r2SCAN gives Sc2ZnGa5 (space group P4/mmm) a bulk modulus B_0 of 88 GPa. r2SCAN+rVV10 gives Ba2TaS4 (space group I4/mmm) an atomic volume of 25.7 Å^3/atom. r2SCAN predicts that the spinel iron chromium sulfide (100) surface has a r2SCAN molecular adsorption energy of H2O of -0.97 eV. r2SCAN predicts that Gd3Te4 (space group I-43d) (remark: the magnetic order is undecided) has a maximum local magnetic moment of 7.04 Bohr magnetons, a magnetisation μ_0M of 0.00 T, an absolute value of the spin polarization at E_F of 0.00 % and a lowest energy among non-FM spin configurations, referenced to FM of -1 meV per magnetic atom. r2SCAN gives Cu8Sn3RuSe4S8 (space group Cm) an atomic volume of 20.4 Å^3/atom. r2SCAN predicts that YCoOs (space group Imma) has a formation enthalpy of -0.26 eV/atom. r2SCAN+rVV10 gives TlSc4S6 (space group Cmcm) a shear elastic modulus of 37 GPa and a Young's modulus E of 94 GPa. HSE06 gives Bi3AsTe6 (space group R3m) a theoretical minimum direct energy gap of 0.68 eV and a theoretical band-gap energy (incl. SOC) of 0.06 eV. r2SCAN predicts that Sr3Ag4Al4 (space group Immm) has a mass per unit volume of 4.83 g/cm3, a decomposition energy (negative if stable) of 50 meV/atom, an E_coh of 3.09 eV/atom and a DOS(E_F) of 0.54 per eV per atom. r2SCAN+rVV10 gives In2SbS (space group P4/mmm) a bulk modulus B_0 of 65 GPa. a learned potential (on structures that it relaxed and DFT didn't) predicts that InAlO3 (space group P6_3/mmc) (ion: Cu, by: interstitial, directions: 1) has a MLIP migration barrier of interstitial Cu along the lowest-energy path of 0.30 eV. HSE06 with spin-orbit coupling gives BiInO2 (space group R-3m) a decrease in the HSE06 bandgap on including SOC of 0.00 eV.